DFT results

Q: What does GGA-PBEsol give for tetragonal Fe4CoPt3 in P4/mmm (cell parameters taken from Fe4CoNi3)?
A: The net spin moment is 1.25 μ_B/atom.

Task: estimate the PBEsol+SOC result for TiMnCo4 in F-43m.
Answer: net spin moment 1.29 μ_B/atom

Q: What does HSE give for rhombohedral MgCr3VSe8 in R3m?
A: The net spin moment is 0.69 μ_B/atom.

Task: estimate the LDA result for FeSbO4 in I41md (spins alternating (001) planes).
Answer: net spin moment 0.00 μ_B/atom

Task: estimate the MS0 result for tetragonal Ti5Co4Ag in P4/mmm (remark: doubtful).
Answer: net spin moment 0.48 μ_B/atom

Q: What does GGA-PBEsol give for monoclinic BaAg2IrF8 in P2/m (+3% isotropic strain within the (100) plane)?
A: The net spin moment is 0.08 μ_B/atom.

Task: estimate the optB88-vdW result for triclinic C6H6Cl6FeO9Ru2 in P-1 (pressurized to 1 GPa).
Answer: net spin moment 0.13 μ_B/atom

Task: estimate the GGA-PBEsol result for tetragonal Fe5Si7 in I4mm.
Answer: net spin moment 0.15 μ_B/atom

Task: estimate the LDA (VWN) result for orthorhombic FeNi7B4 in Cmm2.
Answer: net spin moment 0.14 μ_B/atom

Task: estimate the r²SCAN result for trigonal Mn3Co5Ni2 in P3m1 (remark: doubtful).
Answer: net spin moment 2.00 μ_B/atom

Task: estimate the GGA-PBEsol result for orthorhombic MnCu5 in Cmmm (cell parameters taken from MnNi5).
Answer: net spin moment 0.61 μ_B/atom

Q: What does GGA-PBEsol give for tetragonal Cs2FeF5 in P4/mmm (cell parameters taken from Rb2FeF5)?
A: The net spin moment is 0.00 μ_B/atom.